Simulation summary

| compound | case | theory | remark | Bader charge on S in the ground state [e] | S Bader charge (core-hole state, incl. hole charge) [e] | change in adsorbate Bader electron population from the ground state to the core-hole state (overestimates electron transfer) |
|---|---|---|---|---|---|---|
| hydroxylated α-Al2O3(1-102) substrate with 4.1 × 10¹⁴ terminal and 4.1 × 10¹⁴ bridging OH groups per cm² | S atom (in SH; bonded to H, and to Al of the surface; accepting an H bond from O) of reacted H2S (split into SH (on Al) and H (on O)), at a coverage of 0.82/nm² | r2SCAN on r2SCAN+rVV10 geometries | other products may be lower | -0.69 | -0.36 | 0.23 |